DFT results

At the r2SCAN+D3(BJ)+SOC level, ZnHgSn2As4 (I-4) shows a formation energy referenced to the I4̄2d phases of HgSnAs₂ and ZnSnAs₂ of 4.676 meV atom⁻¹.